DFT results

According to MACE-MPA-0 (machine-learned potential), Ge2 Mg1 Pd1 Y1 (I-4m2, #119) has a formation energy of -0.7 eV/atom.
According to HSE06, Hf2MoTiN2 (Amm2) (remark: doubtful: it includes the strain energy of another functional's geometry) has a formation energy of -1.1 eV/atom.
According to SevenNet-l3i5 (machine-learned potential), Ni1 Y2 Zn1 (Amm2, #38) has a formation energy of -0.4 eV/atom.
At the PBEsol level, ScPdSi (P63/mmc) shows a formation energy of -1.0 eV/atom.